DFT results

RPBE predicts that the (101) surface of orthorhombic TiCoSi (space group Pnma) (remark: on (101), N next to Ti, H to Co and Ti) has a RPBE activation energy for NH₃* dissociation of 0.63 eV and a RPBE energy of the NH₃ dissociation transition state relative to the gas-phase molecule and clean surface of -0.283 eV. RPBE gives the (110) surface of cubic Ni₂HfGa (space group Fm3̄m) (remark: on (110), N next to Hf, H to Hf and Ni) a RPBE activation energy for NH₃* dissociation of 0.81 eV and a RPBE energy of the NH₃ dissociation transition state relative to the gas-phase molecule and clean surface of -0.171 eV. RPBE predicts that the (101) surface of orthorhombic YCoSn (space group Pnma) (remark: on (101), N next to Y, H to Co and Y) has a RPBE activation energy for NH₃* dissociation of 0.69 eV, a RPBE energy of the NH₃ dissociation transition state relative to the gas-phase molecule and clean surface of -0.053 eV and an E_ads(dissociated NH₃, adjacent fragments, RPBE) of -1.14 eV. RPBE gives the (0001) surface of rhombohedral MgTi₃Co₄ (space group R3̄m) (remark: on the Co side of (0001), N next to Co and Ti, H to Ti) a RPBE activation energy for NH₃* dissociation of 0.44 eV and a RPBE energy of the NH₃ dissociation transition state relative to the gas-phase molecule and clean surface of -0.139 eV.